First-principles data

AgCu2PS4 (Pmn21) was studied in r2SCAN, where its electron effective mass equals 0.29 electron masses.
Within r²SCAN+rVV10, Cs3Rb2TlBr6 (No. 12) is found to have an electron effective mass of 0.70 electron masses.
Within r²SCAN+rVV10, C18H14N2O4Zn (No. 15) is found to have an electron effective mass of 6.70 electron masses.
Within r²SCAN+rVV10, Rb4CuAuAs2 (No. 12) is found to have an electron effective mass of 0.44 electron masses.
RbPb2YCl8 (No. 10) was studied in r²SCAN+rVV10, where its electron effective mass equals 0.81 electron masses.
K2LaHoS4 (P2/m) was studied in r²SCAN+rVV10, where its electron effective mass equals 0.64 electron masses.
Within r²SCAN+rVV10, CsBa2US5 (No. 71) is found to have an electron effective mass of 4.30 electron masses.
Within r²SCAN+U+rVV10, KTiVBr6 (No. 15) is found to have an electron effective mass of 22.00 electron masses.
C19H18OS (P-1) was studied in r²SCAN+rVV10, where its electron effective mass equals 4.50 electron masses.
C7H6N2O2S (No. 33) was studied in r²SCAN+rVV10, where its electron effective mass equals 2.40 electron masses.
Within r2SCAN, Tl2SeCl2F4 (No. 139) is found to have an electron effective mass of 0.95 electron masses.
Within r2SCAN, Cu5O2(SeO3)2Cl2 (P21/c) is found to have an electron effective mass of 16.00 electron masses.
K3BeCl5 (No. 140) was studied in r²SCAN+rVV10, where its electron effective mass equals 0.43 electron masses.
C10H12CdN10O4S2 (No. 14) was studied in r²SCAN+rVV10, where its electron effective mass equals 20.00 electron masses.
CsNaLiAs (No. 11) was studied in r²SCAN+rVV10, where its electron effective mass equals 0.21 electron masses.
Within r²SCAN+rVV10, CdZn2Cl6 (C2/c) is found to have an electron effective mass of 0.49 electron masses.
TcBr3 (No. 59) was studied in r²SCAN+rVV10, where its electron effective mass equals 2.10 electron masses.
Ba4O3 (P-43m) was studied in r²SCAN+rVV10, where its electron effective mass equals 0.37 electron masses.
NaLi3Nb4O12 (No. 204) was studied in r2SCAN, where its electron effective mass equals 0.57 electron masses.
Rb3Ca2BiO6 (No. 12) was studied in r2SCAN, where its electron effective mass equals 0.60 electron masses.
Within r²SCAN+rVV10, C15H12S8 (No. 14) is found to have an electron effective mass of 21.00 electron masses.
Tl2InPaF8 (I-4m2) was studied in r2SCAN, where its electron effective mass equals 41.00 electron masses.
Within r2SCAN, BaCa2MoN4 (No. 31) is found to have an electron effective mass of 1.90 electron masses.
Within r²SCAN+rVV10, Cs3KCu2P2 (No. 6) is found to have an electron effective mass of 0.41 electron masses.